Computed values

Crystal	Case	Method	Remark	Electronic energy of the third transition state (formation of the Si–O bond) with respect to the isolated reactants [kJ/mol]	Relative electronic energy of intermediate 4 (adduct, separated reactants = 0) [kJ/mol]	Electronic energy of TS4 (H transfer) relative to the separated reactants [kJ/mol]	Fifth-intermediate (adduct) electronic energy referenced to the reactants at infinite separation [kJ/mol]	Electronic energy change from the separated reactants to the fifth transition state (silicon–nitrogen bond cleavage) [kJ/mol]	Electronic energy of the product complex relative to the isolated reactants [kJ/mol]
aqueous-phase Si-N cleavage by HF + HCl in Si(NHSiH$_{3}$)F$_{2}$-NHSiH$_{3}$ (SiN cluster model)	3 further explicit waters, etchant at 1 mol/L, its parts already together, associative path	ωB97M-V/SMD//B3LYP-D4	this method missed its lab check	-87.6	-177.5	-148.0	-152.8	-101.7	-157.8